Simulation summary

rev-vdW-DF2 run on stack of two identically oriented GaS monolayers with a lateral offset midway between those of AbbA BccB and AbbA CaaC, under a vertical pressure of 2 GPa, sites lettered from the bottom, anions in capitals (remark: not checked against measurements) finished: energy or enthalpy relative to AbbA BccB stacking = 28.63 meV per unit cell, interlayer separation measured between the facing planes of atoms = 2.961 Å
optB86b-vdW run on non-inverted GaSe bilayer with AbbA AbbA stacking (sites lettered from the bottom, anions in capitals), under a vertical pressure of 2 GPa, sites lettered from the bottom, anions in capitals (remark: not checked against measurements; sensitive to the choice of valence shells) finished: energy or enthalpy relative to AbbA BccB stacking = 168.08 meV per unit cell, interlayer separation measured between the facing planes of atoms = 3.547 Å